DFT results

Crystal & Space group & System & Functional & Atomic spin population (Voronoi partitioning) [electrons] & net s-electron spin within the atom's projector augmented-wave sphere [electrons] & p-orbital spin population in the atom's PAW sphere [electrons] & d-orbital spin population in the atom's PAW sphere [electrons] \\
\hline
diamond cubic Si & Fd-3m & C on Si's site next to Sb on Si's site, charge 0, spin 1/2, about C3v symmetry, nucleus: Si with 4 Si at 2.34 to 2.36 Å, 6.38 Å from the atom with the most spin, mean of 3 alike & hybrid DFT (HSE06) & 0.017 & 0.001 & 0.001 & 0.002 \\